## Au5SnAs2 (Immm)
optB86b-vdW results
remark: doubtful: it includes the strain energy of another functional's geometry
formation enthalpy: 0.10 eV per atom

## NaTlIn2ICl3 (Pm)
DFT-LDA results
remark: doubtful: it includes the strain energy of another functional's geometry
formation enthalpy: -1.09 eV per atom

## Ba2Pb4HfO8 (I4/mmm)
vdW-DF-cx results
remark: doubtful: it includes the strain energy of another functional's geometry
formation enthalpy: -2.12 eV per atom

## HfV2NiSi2 (R-3m)
TM results
remark: doubtful: it includes the strain energy of another functional's geometry
formation enthalpy: -0.07 eV per atom